Computed values

- MoPt2-type VPt2 (Immm), +1% biaxial strain in the (001) plane: WC N(E) within ~0.2 eV of EF 0.726 states/eV per atom, avg. Fermi velocity vF 4.427 10⁵ m/s
- orthorhombic Al3Co (Cmcm): DFT (PBEsol) N(E) within ~0.2 eV of EF 0.451 states/eV per atom, Voigt–Reuss–Hill shear modulus 63.76 GPa, isotropic Young's modulus in the Voigt–Reuss–Hill (VRH) scheme 164.1 GPa, Poisson's ratio νH in the Hill approximation 0.287, speed of sound (longitudinal, polycrystalline) 7.037 km s⁻¹, transverse sound velocity vt of the polycrystalline aggregate 3.846 km s⁻¹
- orthorhombic molybdenum monoboride: HISS N(E) within ~0.2 eV of EF 0.328 states/eV per atom, avg. Fermi velocity vF 7.321 10⁵ m/s
- tetragonal ordered Ti1.5Hf0.5In (P4/mmm): r2SCAN meta-GGA N(E) within ~0.2 eV of EF 0.850 states/eV per atom, Drude ħω_p (rms average over x, y and z) 3.625 eV, free-carrier plasma energy in the ab plane 4.102 eV, direction-averaged resistivity scaling figure of merit (ρ0λ) 13.75 10⁻¹⁶ Ω m², ab-plane ρ × λ 10.57 10⁻¹⁶ Ω m²
- trigonal TiNb2SiC4 (P3m1), [11-20] axis strained uniaxially by +0.8%: MS1 N(E) within ~0.2 eV of EF 0.448 states/eV per atom, energy difference ΔE with respect to the unstrained lattice 0.394 meV/atom, uniaxial stress (tension positive) 1.421 GPa
- cubic Al2Ti6C (Fm-3m): WC N(E) within ~0.2 eV of EF 1.429 states/eV per atom, electron spin polarization in an energy window around EF -17.12 %, maximum site-projected spin moment 0.132 μ_B
- orthorhombic Bi2PdBa (Cmcm): HSE06 hybrid DFT N(E) within ~0.2 eV of EF 0.304 states/eV per atom, Voigt–Reuss–Hill shear modulus 18.57 GPa, isotropic Young's modulus in the Voigt–Reuss–Hill (VRH) scheme 49.76 GPa, Poisson's ratio νH in the Hill approximation 0.340, speed of sound (longitudinal, polycrystalline) 2.930 km s⁻¹, transverse sound velocity vt of the polycrystalline aggregate 1.443 km s⁻¹
- Rh7In (Fm-3m): DFT-LDA N(E) within ~0.2 eV of EF 1.002 states/eV per atom, Voigt–Reuss–Hill shear modulus 143.2 GPa, isotropic Young's modulus in the Voigt–Reuss–Hill (VRH) scheme 367.2 GPa, elastic constant C11 411.3 GPa, elastic constant C12 216.0 GPa, elastic constant C44 185.0 GPa
- Ti3TaAl2C2 (P3m1): r2SCAN meta-GGA N(E) within ~0.2 eV of EF 0.340 states/eV per atom
- tetragonal Sn2YLa (P4/mmm): rMS-RPBEl N(E) within ~0.2 eV of EF 0.887 states/eV per atom
- orthorhombic RhIrSr (Imma): HSE06 hybrid DFT N(E) within ~0.2 eV of EF 0.557 states/eV per atom, Voigt–Reuss–Hill shear modulus 58.24 GPa, isotropic Young's modulus in the Voigt–Reuss–Hill (VRH) scheme 153.3 GPa, Poisson's ratio νH in the Hill approximation 0.316, speed of sound (longitudinal, polycrystalline) 4.387 km s⁻¹, transverse sound velocity vt of the polycrystalline aggregate 2.274 km s⁻¹
- trigonal CuNiSb2 (P-3m1), (11-20) biaxial strain, ε = -1%: r2SCAN meta-GGA N(E) within ~0.2 eV of EF 0.356 states/eV per atom, avg. Fermi velocity vF 7.702 10⁵ m/s, energy difference ΔE with respect to the unstrained lattice 1.899 meV/atom, average in-plane stress (tensile positive) -1.690 GPa
- HfZrC (Pmn21): DFT (PBEsol) N(E) within ~0.2 eV of EF 0.671 states/eV per atom, Voigt–Reuss–Hill shear modulus 91.11 GPa, isotropic Young's modulus in the Voigt–Reuss–Hill (VRH) scheme 232.7 GPa, Drude ħω_p (rms average over x, y and z) 3.969 eV, direction-averaged resistivity scaling figure of merit (ρ0λ) 12.87 10⁻¹⁶ Ω m², Poisson's ratio νH in the Hill approximation 0.277
- PdCu (P-6m2): DFT (PBEsol) N(E) within ~0.2 eV of EF 0.490 states/eV per atom, avg. Fermi velocity vF 6.326 10⁵ m/s, Drude ħω_p (rms average over x, y and z) 6.648 eV, free-carrier plasma energy in the ab plane 7.042 eV, bare c-axis plasma frequency ωp,c 5.780 eV, direction-averaged resistivity scaling figure of merit (ρ0λ) 7.860 10⁻¹⁶ Ω m²
- tetragonal B5N4As (I-4m2): DFT (PBEsol) N(E) within ~0.2 eV of EF 0.061 states/eV per atom, Voigt–Reuss–Hill shear modulus 233.0 GPa, isotropic Young's modulus in the Voigt–Reuss–Hill (VRH) scheme 555.7 GPa, elastic constant C11 571.6 GPa, elastic constant C12 117.3 GPa, elastic constant C13 194.8 GPa
- C11b Cr2Al (I4/mmm), -1% uniaxial strain along [100]: HSE06 hybrid DFT N(E) within ~0.2 eV of EF 0.454 states/eV per atom, avg. Fermi velocity vF 5.019 10⁵ m/s, energy difference ΔE with respect to the unstrained lattice 1.381 meV/atom, uniaxial stress (tension positive) -3.763 GPa
- rhombohedral Ga4Pt2Sc (R-3m): DFT (PBEsol) N(E) within ~0.2 eV of EF 0.216 states/eV per atom, Voigt–Reuss–Hill shear modulus 42.92 GPa, isotropic Young's modulus in the Voigt–Reuss–Hill (VRH) scheme 116.5 GPa, elastic constant C11 210.0 GPa, elastic constant C12 123.1 GPa, elastic constant C13 87.72 GPa
- orthorhombic CuAgZr4 (Cmmm): optPBE-vdW N(E) within ~0.2 eV of EF 0.698 states/eV per atom
- CuAl (P4/mmm): MS-PBEl N(E) within ~0.2 eV of EF 0.279 states/eV per atom, avg. Fermi velocity vF 9.464 10⁵ m/s
- PtRh2 (I4/mmm): rMS-RPBEl N(E) within ~0.2 eV of EF 1.515 states/eV per atom, avg. Fermi velocity vF 4.330 10⁵ m/s
- tetragonal Cu2Sc3Mg (P4/mmm), with the lattice vectors of MgSc3Ru2: SCAN N(E) within ~0.2 eV of EF 0.610 states/eV per atom
- cubic CuNi4W (F-43m): r2SCAN+SOC N(E) within ~0.2 eV of EF 0.897 states/eV per atom
- hexagonal CuHfP (P-6m2): HSE06 hybrid DFT N(E) within ~0.2 eV of EF 0.083 states/eV per atom, Voigt–Reuss–Hill shear modulus 86.25 GPa, isotropic Young's modulus in the Voigt–Reuss–Hill (VRH) scheme 221.2 GPa, elastic constant C11 286.3 GPa, elastic constant C12 144.1 GPa, elastic constant C13 111.5 GPa
- tetragonal InRu2Hf (P4/mmm): DFT-LDA N(E) within ~0.2 eV of EF 0.577 states/eV per atom, avg. Fermi velocity vF 4.190 10⁵ m/s
- tetragonal BiAg3Te4 (I-42m): DFT-LDA N(E) within ~0.2 eV of EF 0.525 states/eV per atom
- Au3Pd2In (P-6m2), on the lattice of Au3Ag2In: r2SCAN meta-GGA N(E) within ~0.2 eV of EF 0.411 states/eV per atom
- tetragonal NiIrYP2 (I-4m2): OFR2 N(E) within ~0.2 eV of EF 0.643 states/eV per atom
- SrPtGe2Si (I4mm): HSEsol N(E) within ~0.2 eV of EF 0.293 states/eV per atom
- orthorhombic In2AuAg (Amm2): WC N(E) within ~0.2 eV of EF 0.310 states/eV per atom
- hexagonal CuCdLa2Si2 (P-6m2): vdW-DF-cx N(E) within ~0.2 eV of EF 0.802 states/eV per atom
- 1T-tantalum(IV) telluride (P-3m1): r2SCAN+D3(BJ) N(E) within ~0.2 eV of EF 0.580 states/eV per atom, avg. Fermi velocity vF 5.149 10⁵ m/s
- BaCuSnSb (Cmcm): HSE06 hybrid DFT N(E) within ~0.2 eV of EF 0.317 states/eV per atom